Simulation summary

| formula | symmetry | case | functional | average outward breathing displacement of the defect's nearest neighbours [Å] | maximum host-atom displacement Δr$_{max}$ [Å] |
|---|---|---|---|---|---|
| Cs2AuAs | Cmcm | neutral As vacancy, 32-atom cell | r²SCAN | -0.156 | 0.385 |
| monoclinic In$_4$Ga$_3$Sb$_7$ | Cm, #8 | neutral Sb-on-Ga antisite (site 1 of 3), periodic cell with 42 atoms | r²SCAN | 0.249 | 0.302 |
| tetragonal MgSc$_5$Pt$_4$ | P4/mmm, #123 | neutral vacancy on the Mg sublattice, periodic cell with 40 atoms | r²SCAN | -0.036 | 0.521 |
| orthorhombic MgLaNO | Pca2$_1$, #29 | neutral Mg-on-La antisite, periodic cell with 32 atoms | r²SCAN | -0.069 | 0.386 |